Calculated properties

Task: estimate the MACE-MPA-0 (machine-learned potential) result for FePtNi2 (C2/m).
Answer: polycrystalline shear modulus in the Voigt-Reuss-Hill approximation 79.33 GPa, Young's modulus E in the Hill approximation 210.1 GPa, VRH Poisson's ratio 0.324, longitudinal acoustic velocity (polycrystalline average) 5.008 km s⁻¹, transverse sound velocity v_t of the polycrystalline aggregate 2.554 km s⁻¹ and Debye temperature Θ_D from the average sound velocity 366.4 K

Task: estimate the PET-OMAD-S (machine-learned potential) result for Ba2Cu2PSb (P-6m2).
Answer: polycrystalline shear modulus in the Voigt-Reuss-Hill approximation 27.85 GPa, Young's modulus E in the Hill approximation 71.06 GPa, C11 99.49 GPa, C12 44.16 GPa, C13 32.91 GPa and C33 68.17 GPa

Task: estimate the DFT-PBE result for HfSeTe (P-3m1).
Answer: density of states within about 0.2 eV of the Fermi energy 0.221 states/eV per atom

Task: estimate the DFT-PBEsol result for Sc2AlN3 (C2/m).
Answer: conduction-band effective mass 0.26 m_e

Q: What does DFT-r2SCAN give for ordered Hg0.5Zn0.5S (P63mc) (+2.25% shear, axes [1-100] and [0001])?
A: The conduction-band effective mass is 0.10 m_e.

Q: What does DFT-PBE give for V6GaSi (Pm-3) (+3% equibiaxial strain in (001))?
A: The volume is 13.9 Å³/atom.

Task: estimate the PBE+U result for Na4Ti3NiO8 (R-3m).
Answer: volume 10.8 Å³/atom

Q: What does DFT-r2SCAN give for Ti8CN3 (C222) (biaxially strained by +3.6% in the (001) plane, cell otherwise fixed)?
A: The average nearest-neighbor distance is 2.099 Å, the shortest center-to-vertex distance in the C coordination polyhedron is 2.112 Å and the maximum distance from C to its first-shell neighbors is 2.132 Å.

Task: estimate the DFT (LDA) result for AgBiF4 (R-3m) (cell parameters taken from NaBiF4) (remark: doubtful).
Answer: directionally averaged hole effective mass (harmonic mean) 2.883 m_e

Q: What does MS2 give for tetragonal ZrO2?
A: The calculated energy gap is 4.46 eV.
Measurements on it find a band gap of 5.8 eV (tetragonal).

Task: estimate the DFT-r2SCAN result for Sc5In2N7 (I4/mmm) (+2% equibiaxial strain in (110)).
Answer: conduction-band effective mass 0.30 m_e

Q: What does PBE+U give for Mg2Fe9ZnO16 (C222)?
A: The total magnetic moment per atom is 0.14 μB per atom.

Q: What does DFT-r2SCAN give for Ta3ZrC4 (Cmmm)?
A: The heat of formation is -0.83 eV atom⁻¹.

Task: estimate the LAK result for V2WN3 (P-62c) (remark: doubtful).
Answer: density of states within about 0.4 eV of the Fermi energy 0.378 states/eV per atom

Task: estimate the revPBE result for TiNi4As2 (P42/mnm) (uniaxial ε_[110] = +3%, ε_⊥ = 0).
Answer: density of states within about 0.4 eV of the Fermi energy 0.843 states/eV per atom

Q: What does WC give for NaCl-type BaO?
A: The VRH Poisson's ratio is 0.280, the longitudinal acoustic velocity (polycrystalline average) is 4.659 km s⁻¹, the transverse sound velocity v_t of the polycrystalline aggregate is 2.574 km s⁻¹ and the Debye temperature Θ_D from the average sound velocity is 309.6 K.
Measurements on it find a Poisson's ratio of 0.287 (rock salt, 296 K, adiabatic, Hill average of single-crystal constants, ultrasonic pulse), a longitudinal speed of sound of 4.489 km/s (rock salt, 280 K, adiabatic, Hill average of single-crystal constants, ultrasonic pulse), a transverse speed of sound of 2.436 km/s (rock salt, single crystal, 298 K, Hill average from single-crystal constants, ultrasonic pulse) and a Debye temperature of 291.6 K (rock salt, 298 K, from elastic constants, Hill average of single-crystal constants).